Q: What does r2SCAN+rVV10 give for Bi2SiSe5 [Cmc21, No. 36]?
A: The magnetic moment per atom is 0.00 μB per atom.

Task: estimate the r²SCAN result for ZnZrN [P3].
Answer: cell volume per atom 13.1 Å³/atom

Task: estimate the r²SCAN result for FrDy2AlO5 [P-6m2] (remark: 4f levels left out).
Answer: calculated smallest direct gap 2.74 eV

Task: estimate the r2SCAN+U result for SrMn3O4 [P4/mmm].
Answer: cell volume per atom 14.7 Å³/atom

Task: estimate the PBEsol result for SiB10P10 [I41md, No. 109].
Answer: ΔEf -0.39 eV per atom

Q: What does r²SCAN give for BaPd2Si2 [I4/mmm, No. 139]?
A: The cell volume per atom is 21.7 Å³/atom.

Task: estimate the r²SCAN result for Y2Pt3Si [P21/c].
Answer: density ρ 11.31 g/cc, energy above the convex hull of competing phases 47 meV atom⁻¹, atomization energy per atom 6.25 eV per atom and electronic density of states at the Fermi level N(EF) 0.44 per eV per atom

Q: What does r²SCAN give for V2NiCu [Ama2, No. 40]?
A: The largest atom-resolved magnetic moment is 1.07 μB, the magnetization is 0.32 T, the magnitude of the spin polarization at the Fermi level is 30 % and the magnetic energy difference ΔE = E_other − EFM (lowest-energy other order) is 10.1 meV per magnetic atom.

Task: estimate the r2SCAN+U result for Cu2ZnNiO5 [Cmmm].
Answer: density ρ 4.77 g/cc, energy above the convex hull of competing phases 241 meV atom⁻¹ and electronic density of states at the Fermi level N(EF) 0.29 per eV per atom

Q: What does r²SCAN give for AlBN2 [I-42d, No. 122]?
A: The density ρ is 3.43 g/cc, the energy above the convex hull of competing phases is 275 meV atom⁻¹ and the atomization energy per atom is 6.07 eV per atom.

Q: What does r²SCAN give for Ti4Si [C2/m, No. 12]?
A: The calculated bandgap is 0.00 eV.

Q: What does r2SCAN+rVV10 give for Fe4S3 [Cmcm, No. 63]?
A: The density ρ is 4.35 g/cc, the energy above the convex hull of competing phases is 48 meV atom⁻¹, the atomization energy per atom is 4.54 eV per atom and the electronic density of states at the Fermi level N(EF) is 0.11 per eV per atom.

Task: estimate the r²SCAN result for BaMg2Sn [Cmcm].
Answer: density ρ 4.19 g/cc, atomization energy per atom 2.61 eV per atom and electronic density of states at the Fermi level N(EF) 0.04 per eV per atom

Task: estimate the r²SCAN result for Ba3Ru2P4 [Aem2, No. 39].
Answer: ΔEf -1.13 eV per atom

Q: What does r²SCAN give for the (110) Cr2GeN surface [Cmcm, No. 63]?
A: The work function Φ is 4.04 eV.

Q: What does r2SCAN+rVV10 give for Na2MgSc2Te5 [C2/m, No. 12]?
A: The density ρ is 4.75 g/cc, the energy above the convex hull of competing phases is 17 meV atom⁻¹ and the atomization energy per atom is 3.82 eV per atom.